Q: What does HSE06 give for Nb₂NiO₆ (C2/m)?
A: The mean distance between the nickel site and the 2 closest atoms is 1.979 Å.